Simulation summary

LiNaFr2Se2 (space group P-4m2), -3% [100] uniaxial strain
functional: TASK
theoretical minimum direct band gap: 4.232 eV

C34H22S4 (space group C2/m), at 1.5 GPa
functional: r2SCAN+D3(BJ)
theoretical minimum direct band gap: 0.851 eV

TlBa2O3F (space group P4/nmm), with the lattice vectors of Ba2InO3F
functional: LAK
theoretical minimum direct band gap: 2.360 eV

TiNaSe4 (space group P21/c), (010) in-plane biaxial strain of +3%
functional: DSH
theoretical minimum direct band gap: 2.165 eV

NbCs3O4 (space group I-42m)
functional: LDA
theoretical minimum direct band gap: 3.048 eV

LaMg2SbO6 (space group R3)
functional: PBEsol
theoretical minimum direct band gap: 3.294 eV

In3GaAl4SbAs7 (space group Pm), +3.6% biaxial strain in the (100) plane
functional: LDA
remark: doubtful: the gap is so narrow that the bands may be crossed or inverted
theoretical minimum direct band gap: 0.094 eV

TlSrO6I (space group P312), -3% strain along the [1-100] axis, no transverse cell relaxation
functional: DD-r2SCANH
theoretical minimum direct band gap: 4.853 eV

VNbHf2O8F2 (space group Cm)
functional: r2SCANh
theoretical minimum direct band gap: 4.383 eV

PtCdF6 (space group P-31c)
functional: r2SCAN+rVV10
theoretical minimum direct band gap: 2.785 eV

stannite HgCu2GeS4 (space group I-42m), (110) in-plane biaxial strain of -3%
functional: HSE06
theoretical minimum direct band gap: 1.111 eV
energy relative to the unstrained structure: 15.40 meV per atom
mean biaxial stress (tension positive): -4.159 GPa
observed: unstrained HgCu2GeS4 (high-temperature orthorhombic, Pmn21): band gap 1.6 eV

Bi2Sr4O (space group I4mm)
functional: LDA
theoretical minimum direct band gap: 0.925 eV

AuRb2Cs2Br2Cl (space group P2/m)
functional: HSE06
theoretical minimum direct band gap: 4.139 eV

C14H16P2S6 (space group P-1), at 4 GPa
functional: LDA
theoretical minimum direct band gap: 0.385 eV

Ge3AsO4F3 (space group R3)
functional: optPBE-vdW
theoretical minimum direct band gap: 3.767 eV

RaSnCl6 (space group R-3)
functional: r2SCANh
theoretical minimum direct band gap: 4.081 eV

ZnMg3CsPAs2 (space group Pmm2)
functional: GW (G0W0 from r2SCAN)
theoretical minimum direct band gap: 2.050 eV
median optical transition energy: 5.056 eV

AlCsS2 (space group C2/c), -1.5% [010] uniaxial strain
functional: r2SCAN
theoretical minimum direct band gap: 4.141 eV

BaHfSb2O8 (space group C2/m), +1.5% biaxial strain in the (001) plane, other dimensions held
functional: HSE06
theoretical minimum direct band gap: 4.324 eV
energy relative to the unstrained structure: 2.641 meV per atom
mean biaxial stress (tension positive): 1.925 GPa

Zn5Cd3S6Te2 (space group P3m1), (0001) in-plane biaxial strain of +0.8%
functional: r2SCAN
theoretical minimum direct band gap: 0.769 eV

AsS (arsenic monosulfide) (space group C2/c)
functional: HSE06+D3(BJ)
theoretical minimum direct band gap: 2.545 eV

RhLiSe2 (space group P-3m1), at 4 GPa
functional: HSE06
theoretical minimum direct band gap: 1.550 eV

PbSnSr8O12 (space group R-3), -1% [11-20] uniaxial strain
functional: HSE06
theoretical minimum direct band gap: 3.939 eV
median optical transition energy: 9.971 eV

ZnLiNaTe2 (space group I-4m2)
functional: DD-RSH-CAM
theoretical minimum direct band gap: 2.405 eV

C4H6Cl10Si4 (space group P-1)
functional: HLE17
theoretical minimum direct band gap: 6.247 eV

ZnSe (zinc selenide) (space group P63mc), with the lattice vectors of ZnS
functional: HSE06
theoretical minimum direct band gap: 3.035 eV
observed: unstrained ZnSe (zincblende, F-43m): band gap 2.82 eV (0 K)

C12H10Br2ZnN2O4 (space group P-1)
functional: evGW0@r2SCAN
theoretical minimum direct band gap: 5.321 eV

Al5Ga3PAs7 (space group Pm)
functional: PBEsol+D3(BJ)
theoretical minimum direct band gap: 1.145 eV

CClN (space group I4mm), at 2 GPa
functional: DD-PBE0
theoretical minimum direct band gap: 8.592 eV
median optical transition energy: 12.89 eV

CsClF (space group I4/mmm)
functional: PBEsol+D3
theoretical minimum direct band gap: 3.080 eV

Cs2Zn2AsP (space group P-6m2)
functional: TPSS
theoretical minimum direct band gap: 0.564 eV

PtHf3S8 (space group P-3m1)
functional: HSE06+D3
theoretical minimum direct band gap: 2.266 eV